r-boron nitride [R3m], ultrathin sheet, number of layers: 2 by non-SCC DFTB+LJ (tight binding) -> CBM effective mass 0.54 m_e
Ba$_{2}$SrCaTi$_{4}$O$_{12}$ [I4/mmm] by LDA -> CBM effective mass 0.53 m_e
SnSiO$_{4}$ [C2] by rSCAN -> CBM effective mass 0.61 m_e
In$_{2}$AlGaO$_{6}$ [Cm] by PBEsol -> CBM effective mass 0.22 m_e
Na$_{3}$BSe$_{2}$S [Cc] by LDA -> CBM effective mass 1.21 m_e
Ge3Sn2SiN8 [Pm] by PW91 -> CBM effective mass 0.23 m_e
Cd$_{8}$Zn$_{4}$SeS$_{7}$Te$_{4}$ [P1] by PBE+D3 -> CBM effective mass 0.11 m_e
Sr$_{2}$ZrSnO$_{6}$ [C2/m] by PBEsol -> CBM effective mass 0.51 m_e
In$_{3}$GaP$_{4}$ [Cm] by r2SCAN -> CBM effective mass 0.11 m_e
ZrSnGeSi$_{3}$N$_{8}$ [R3m] by GLLB-SC -> CBM effective mass 0.23 m_e
In$_{3}$AlGa$_{2}$N$_{6}$ [Cm] by PBEsol -> CBM effective mass 0.10 m_e
YGaInN$_{3}$ [Cm] by LDA -> CBM effective mass 0.34 m_e
B$_{3}$PN$_{2}$ [Cmc2$_{1}$] by PBE (remark: doubtful) -> CBM effective mass 0.40 m_e
ScInGa$_{2}$O$_{6}$ [R3] by PBE -> CBM effective mass 0.27 m_e
SnGeSe$_{2}$ [Pmc2$_{1}$] by SCAN (remark: doubtful) -> CBM effective mass 0.26 m_e
ZrSiC$_{2}$ [P6$_{3}$mc] by GLLB-SC -> CBM effective mass 0.54 m_e
Na$_{2}$LiCo$_{3}$O$_{6}$ [C2/m] by PBE -> CBM effective mass 2.04 m_e
IrSbS [Pmn2$_{1}$] by revPBE -> CBM effective mass 0.46 m_e
In2ScGaAl4N8 [Cm] by mBJ -> CBM effective mass 0.30 m_e
Mo$_{4}$S$_{5}$TeSe$_{2}$ [Pm] by GFN1-xTB (tight binding) (remark: doubtful: it relaxed to a cell whose proportions differ from the given one's by over 8%) -> CBM effective mass 0.93 m_e
β-CdH$_{2}$O$_{2}$ by r2SCAN+rVV10 -> CBM effective mass 0.33 m_e
BaPbSn$_{2}$O$_{6}$ [I$\bar{4}$2m] by PBE -> CBM effective mass 0.48 m_e
InAl$_{2}$P$_{2}$As [Imm2] by PBEsol -> CBM effective mass 0.33 m_e
ZrSn3Se8 [P-3m1], sheet, 2 layers by LAK (remark: doubtful: the result may have an error that comes from the set-up or the analysis) -> CBM effective mass 0.34 m_e